First-principles data

formula & system & functional & remark & result \\
\hline
bare TiSi$_{2}$ (001) substrate (C54 phase) & surface Si atom (bonded to 3 Si and 4 Ti, and to O of the adsorbate; level with the adsorbate-free surface's top heavy atom) beside intact adsorbed CF3COOH, adsorbate coverage of 0.64 per nm² & PBEsol ΔSCF on r²SCAN+rVV10 geometries & its lab check passed, but had no case like this; the thin slab distorts; the surface is metastable, as it has a lower form & Fermi-referenced Si 2p3/2 XPS binding energy calibrated to a single measured peak 99.94 eV; Si 2p3/2 core-level shift with respect to the substrate line 0.79 eV \\
unpassivated silicon (100) in the p(2×2) tilted-dimer structure & surface Si atom (bonded to 3 Si, and to C of the adsorbate; 0.2 Å below the adsorbate-free surface's top heavy atom) beside reacted AlEt3 (split into C4H10Al (on Si) and C2H5 (on Si)), adsorbate coverage of 0.85 per nm² & r²SCAN ΔSCF on r²SCAN+rVV10 geometries & its lab check passed, but had no case like this; other products may be lower & Si 2p3/2 core-electron binding energy (CEBE) from the adsorbate-free substrate's vacuum level on a scale anchored to one measured line 104.40 eV; Si 2p3/2 core-level shift with respect to the substrate line 0.15 eV; Si 2p3/2 CLS in the initial-state approximation, relative to the substrate peak -0.04 eV; final-state (screening) contribution to the Si 2p3/2 binding energy shift from the substrate line 0.19 eV \\
amorphous SiO2 with 2.1 OSiMe3 and 2.1 OH per nm² & - & HSE06 ΔSCF on r²SCAN+rVV10 geometries & its lab check passed, but had no case like this; one small patch, and a learned potential made the glass; the surface is metastable, as it has a lower form & Si 2p3/2 binding energy (interior line, about 7 Å deep, referenced to the vacuum level, calibrated to one measured line) 108.42 eV; O 1s binding energy (interior line, about 7 Å deep, referenced to the vacuum level, calibrated to one measured line) 537.54 eV \\
clean NiSi(010) surface (indexed in Pnma with b as the shortest axis) & surface Si atom (bonded to 4 Ni and Si, and to O of the adsorbate; 0.1 Å above the adsorbate-free surface's top heavy atom) beside intact adsorbed SOCl2, adsorbate coverage of 0.89 per nm² & RPBE ΔSCF on r²SCAN+rVV10 geometries & its lab check passed, but had no case like this; the thin slab distorts; the surface is metastable, as it has a lower form; at best metastable, as a reacted form is lower & Fermi-referenced Si 2p3/2 XPS binding energy calibrated to a single measured peak 100.06 eV; Si 2p3/2 core-level shift with respect to the substrate line 0.39 eV \\
0.5 ML O(3-fold hollow)/Mo(110)-(2×1) & Si atom (in Cl2HSi; bonded to H and 2 Cl, and to O of the surface) of reacted SiHCl3 (split into Cl2HSi (on O) and Cl (on Mo)), adsorbate coverage of 0.89 per nm² & RPBE ΔSCF on r²SCAN+rVV10 geometries & its lab check passed, but had no case like this; other products may be lower & Fermi-referenced Si 2p3/2 XPS binding energy calibrated to a single measured peak 102.71 eV \\
Rh(111) (clean surface) & Si atom (bonded to 4 C) of intact adsorbed SiMe4, adsorbate coverage of 1.01 per nm² & RPBE ΔSCF on r²SCAN+rVV10 geometries & its lab check passed, but had no case like this; the hole is probably overscreened in this small cell & Fermi-referenced Si 2p3/2 XPS binding energy calibrated to a single measured peak 99.91 eV \\
adsorbate-free β-Si$_{3}$N$_{4}$(0001) & surface Si atom (bonded to 3 N, and to N of the adsorbate; 0.2 Å below the adsorbate-free surface's top heavy atom) beside intact adsorbed HNMe2, adsorbate coverage of 0.67 per nm² & r²SCAN ΔSCF on r²SCAN+rVV10 geometries & its lab check passed, but had no case like this; the surface is metastable, as it has a lower form & Si 2p3/2 core-electron binding energy (CEBE) from the adsorbate-free substrate's vacuum level on a scale anchored to one measured line 106.87 eV; Si 2p3/2 core-level shift with respect to the substrate line 0.06 eV; Si 2p3/2 CLS in the initial-state approximation, relative to the substrate peak 0.01 eV; final-state (screening) contribution to the Si 2p3/2 binding energy shift from the substrate line 0.05 eV \\
bare amorphous InGaZnO4 & Si atom (in ClH2Si; bonded to 2 H and Cl, and to O of the surface) of reacted SiH2Cl2 (split into ClH2Si (on O and Zn) and Cl (on Ga)), coverage 0.86 per nm² & HSE06 ΔSCF on r²SCAN+rVV10 geometries & its lab check passed, but had no case like this; one small patch, and a learned potential made the glass; other products may be lower & Si 2p3/2 core-electron binding energy (CEBE) from the adsorbate-free substrate's vacuum level on a scale anchored to one measured line 108.18 eV \\